Formula  Space group  System  Theory  Remark  Result
MgSn3Se3Te  Pmm2, no. 25  -  N12  -  reflectivity R(λ = 589 nm) 56.53 %; 589 nm refractive index 4.663; imaginary part of the refractive index at 589 nm 3.292; 193 nm refractive index 1.436; imaginary part of the refractive index at 193 nm 1.890
Cs5AuO2Te  P4/mmm, no. 123  -  MVS  -  reflectivity R(λ = 589 nm) 11.09 %; 589 nm refractive index 1.997; imaginary part of the refractive index at 589 nm 0.051; 193 nm refractive index 1.502; imaginary part of the refractive index at 193 nm 0.836
Pd2In3  P-3m1  -  r²SCAN  -  reflectivity R(λ = 589 nm) 57.61 %; 589 nm refractive index 2.861; imaginary part of the refractive index at 589 nm 3.477; 193 nm refractive index 1.210; imaginary part of the refractive index at 193 nm 1.823
SbNiF6  R-3, no. 148  under 6 GPa  r²SCAN  doubtful: two programs disagree under PBEsol  reflectivity R(λ = 589 nm) 20.52 %; 193 nm refractive index 1.573
Ti2NbMn3  P4/mmm  -1.5% uniaxial strain along [001]  PBEsol  -  reflectivity R(λ = 589 nm) 62.35 %; 589 nm refractive index 4.760; imaginary part of the refractive index at 589 nm 4.171; 193 nm refractive index 0.736; imaginary part of the refractive index at 193 nm 2.664
Ta2AgO6  P-1, no. 2  with the lattice vectors of V2AgO6  PBEsol  doubtful: a missing or small moment may come from starting with too little spin, or none  reflectivity R(λ = 589 nm) 18.04 %; 589 nm refractive index 2.373; imaginary part of the refractive index at 589 nm 0.453
cerium(III) oxyfluoride (CeOF)  P4/nmm, no. 129  -  PBEsol  -  reflectivity R(λ = 589 nm) 8.803 %; 589 nm refractive index 1.382; imaginary part of the refractive index at 589 nm 0.623; 193 nm refractive index 2.148; imaginary part of the refractive index at 193 nm 0.187
Pt2Co3Rh  Pmm2, no. 25  -  PBEsol  -  reflectivity R(λ = 589 nm) 72.35 %; 589 nm refractive index 2.674; imaginary part of the refractive index at 589 nm 5.019; 193 nm refractive index 1.158; imaginary part of the refractive index at 193 nm 1.734
CaAuAs  P-6m2  -1.2% uniaxial strain along [1-100]  PBEsol  -  reflectivity R(λ = 589 nm) 45.94 %; 589 nm refractive index 3.635; imaginary part of the refractive index at 589 nm 2.327; 193 nm refractive index 1.657; imaginary part of the refractive index at 193 nm 1.756
Nb3MnFe2  P4/mmm, no. 123  -  r²SCAN  -  reflectivity R(λ = 589 nm) 58.57 %; 193 nm refractive index 0.875
Mo3Ga2  P4/mbm, no. 127  -  LAK  -  reflectivity R(λ = 589 nm) 45.74 %; 589 nm refractive index 3.380; imaginary part of the refractive index at 589 nm 2.394; 193 nm refractive index 1.441; imaginary part of the refractive index at 193 nm 1.718
In6PSb5  Pmmm, no. 47  -  v2-sregTM  doubtful  reflectivity R(λ = 589 nm) 73.21 %; 589 nm refractive index 3.002; imaginary part of the refractive index at 589 nm 5.367; imaginary part of the refractive index at 193 nm 2.025
VW2  P2_1/m, no. 11  -  LDA  -  reflectivity R(λ = 589 nm) 57.45 %; imaginary part of the refractive index at 589 nm 3.562; 193 nm refractive index 1.018; imaginary part of the refractive index at 193 nm 3.051
Ca4HfPtO8  P2/m, no. 10  -3% (010) biaxial strain  r²SCAN  -  reflectivity R(λ = 589 nm) 14.79 %; 589 nm refractive index 2.250; imaginary part of the refractive index at 589 nm 0.021; 193 nm refractive index 2.188; imaginary part of the refractive index at 193 nm 0.749
MgGa2SnO6  R3, no. 146  -  HSE06+BSE  -  reflectivity R(λ = 589 nm) 11.83 %; 589 nm refractive index 2.048
IrGe  Pnma, no. 62  under 12 GPa  r²SCAN  -  reflectivity R(λ = 589 nm) 38.61 %; 589 nm refractive index 3.639; imaginary part of the refractive index at 589 nm 1.480; 193 nm refractive index 2.672; imaginary part of the refractive index at 193 nm 2.248